Compound, Symmetry, Functional, Result
NbCoGa intermetallic, P-62m, r2SCAN, magnitude of the Ga quadrupole coupling constant 23.7 MHz; highest Ga NQR frequency 12.0 MHz
Pd2AuGe4 (palladium gold germanide), R-3m, r2SCAN, single-crystal elastic constant C11 129 GPa; single-crystal elastic constant C12 102 GPa; single-crystal elastic constant C13 89.9 GPa; single-crystal elastic constant C33 188 GPa; single-crystal elastic constant C44 18.1 GPa; single-crystal elastic constant C14 -4.1 GPa
NH4Y(C2O4)(SO4)·H2O, P2_1/c, r²SCAN+rVV10, convex hull distance ΔE_hull 12 meV/atom; cohesive energy Ec 4.88 eV atom⁻¹; crystal density 2.76 g/cc
Fe2P-type Pt2Ge, P-62m, r2SCAN, ε1 at 633 nm 3.8; ε2 at 633 nm 32
C7H8MnO7, P3_221, r²SCAN+rVV10, modulus of rigidity (G) 10.6 GPa; Young modulus 28.7 GPa; Poisson's ratio 0.35; crystal density 1.71 g/cc; bulk modulus of elasticity 30.7 GPa; universal anisotropy 1.0
Pd2PbBi intermetallic, Cm, r2SCAN, ħω_p 4.05 eV; Fermi-surface rms average of vF 6.23 ×10⁵ m/s; figure of merit ρ0λ 20.0 ×10⁻¹⁶ Ω m²; lowest free-carrier plasma energy 3.37 eV; largest principal plasma frequency 4.51 eV; product of resistivity and electron mean free path along the most favourable axis 17.1 ×10⁻¹⁶ Ω m²
La8CoGa3, P63mc, r2SCAN, Vzz at the Co nucleus 0.79 ×10²¹ V/m²; EFG asymmetry parameter η at the Co site 0.00; magnitude of the Co quadrupole coupling constant 7.98 MHz; highest Co NQR frequency 1.71 MHz; Vzz at the Ga nucleus -1.84 ×10²¹ V/m²; EFG asymmetry parameter η at the Ga site 0.51
CaLaPdPt intermetallic, Amm2, r2SCAN, ħω_p 4.01 eV; Fermi-surface rms average of vF 5.27 ×10⁵ m/s; figure of merit ρ0λ 16.8 ×10⁻¹⁶ Ω m²; lowest free-carrier plasma energy 3.56 eV; largest principal plasma frequency 4.23 eV; product of resistivity and electron mean free path along the most favourable axis 14.7 ×10⁻¹⁶ Ω m²
Ag5CuF6 (silver copper fluoride), P-1, r2SCAN, DOS(EF) 0.20 per eV per atom
Mg6Zn5Ga intermetallic, Cmmm, r2SCAN, DOS(EF) 0.29 per eV per atom
Pd12InGa3, P4/mmm, r2SCAN, mean atoms-in-molecules (AIM) charge on Pd -0.25 e; mean atoms-in-molecules (AIM) charge on In 0.85 e; mean atoms-in-molecules (AIM) charge on Ga 0.70 e
NaSmTe2, R-3m, r²SCAN+rVV10, modulus of rigidity (G) 21.0 GPa; Young modulus 52.1 GPa; Poisson's ratio 0.24; crystal density 5.54 g/cc; bulk modulus of elasticity 32.7 GPa; universal anisotropy 0.55
Ti8AlGe2 (titanium aluminum germanide), C2/m, r2SCAN, largest spin magnetic moment in an atom-centered sphere 0.80 Bohr magnetons
La2PdGa7, P4mm, r2SCAN, average volume per atom 20.1 Å³ per atom
TlH2I, Pmmn, r²SCAN with spin–orbit coupling, electronic band gap at the r2SCAN+SOC level 2.77 eV
LaAl12O19, P63mc, r2SCAN, N_5d(EF) of La in states/(eV·La atom) 0.54; N_4f(EF) of La in states/(eV·La atom) 1.68; N_3p(EF) of Al in states/(eV·Al atom) 0.023; N_2p(EF) of O in states/(eV·O atom) 0.013